Formula	Method	Shortest adsorbate-to-substrate Cl–Ni bond distance [Å]	Internal C-H bond length of the adsorbate [Å]	Internal C-Cl bond length of the adsorbate [Å]
CH3Cl adsorbed on Ni/Si-terminated NiSi(010) (axes b < a < c)	rev-vdW-DF2	2.49	1.09	1.81